DFT results

- Ni6InSn (space group P-6m2), neutral Ni vacancy (site 2 of 2), 24-atom cell, from the pure elements: r2SCAN energy of formation 0.76 eV
- Y4Zn3Al (space group Pmmm), neutral Y vacancy (next to 2 Al and 6 Zn), 32-atom cell, from the pure elements: SG4 (remark: doubtful: it includes the strain energy of another functional's geometry) energy of formation 2.02 eV
- InAuPd$_{2}$ (space group P4/mmm, #123), neutral interstitial C ($\mathrm{C_{i}}$), 32-atom cell, from the pure elements: r²SCAN-L (remark: doubtful: it includes the strain energy of another functional's geometry) energy of formation 3.66 eV
- ZnPdNbTi (space group P4mm, #99), neutral Zn vacancy ($\mathrm{V_{Zn}}$), 32-atom cell, from the pure elements: HSE06 (remark: doubtful: it includes the strain energy of another functional's geometry) energy of formation 2.03 eV
- In3AlN2P2 (space group P3m1), neutral P vacancy (next to 3 Al and 1 In), 32-atom cell, from the pure elements: TPSS (remark: doubtful: it includes the strain energy of another functional's geometry) energy of formation 3.32 eV
- TiMo7 (space group P4/mmm), neutral Mo-on-Ti antisite, 32-atom cell, Ti-rich: r²SCAN+D3(BJ)-ATM energy of formation 0.60 eV
- Mg7Ga4 (space group P-6m2), neutral Ga vacancy (10-fold site), 33-atom cell, Mg-rich: HSE06 (remark: doubtful: it includes the strain energy of another functional's geometry) energy of formation 0.55 eV
- RuNiLaGe$_{2}$ (space group I$\bar{4}$m2, #119), neutral Ni on the Ru site ($\mathrm{Ni_{Ru}}$), 25-atom cell, from the pure elements: PBEsol energy of formation -0.20 eV
- Co$_{2}$RhNb$_{8}$Sb$_{4}$ (space group I$\bar{4}$2m, #121), neutral Rh on the Nb site ($\mathrm{Rh_{Nb}}$), 30-atom cell, from the pure elements: HSE06 (remark: doubtful: it includes the strain energy of another functional's geometry) energy of formation 0.02 eV
- AlGa$_{2}$PSb$_{2}$ (space group I$\bar{4}$m2, #119), neutral Sb on the Ga site ($\mathrm{Sb_{Ga}}$), 30-atom cell, from the pure elements: vdW-DF2 (remark: doubtful: it includes the strain energy of another functional's geometry) energy of formation 1.95 eV
- Zr$_{3}$HfSb$_{2}$As$_{2}$ (space group P3m1, #156), neutral Zr vacancy ($\mathrm{V_{Zr}}$) (site 3 of 3), 32-atom cell, from the pure elements: PET-MAD-S 1.6 (machine-learned potential) energy of formation 2.27 eV
- SnCd$_{6}$O$_{8}$ (space group Fm$\bar{3}$m, #225), neutral O vacancy ($\mathrm{V_{O}}$) (6-fold site), 30-atom cell, from the pure elements: r2SCAN energy of formation 3.46 eV
- Pt3NiCuAl3 (space group R3), neutral Pt-on-Al antisite, 32-atom cell, from the pure elements: MACE-MPA-0 (machine-learned potential) energy of formation 1.80 eV
- RaPtBiO6 (space group P312), neutral O vacancy, 27-atom cell, from the pure elements: N12 (remark: doubtful: it includes the strain energy of another functional's geometry) energy of formation 0.92 eV
- Sc2NbB6 (space group P6/mmm), neutral Nb-on-Sc antisite, 27-atom cell, from the pure elements: PBEsol energy of formation -0.19 eV
- Zn$_{2}$Ru$_{2}$YC (space group P4/mmm, #123), neutral Y vacancy ($\mathrm{V_{Y}}$), 24-atom cell, from the pure elements: optB88-vdW (remark: doubtful: it includes the strain energy of another functional's geometry) energy of formation 4.45 eV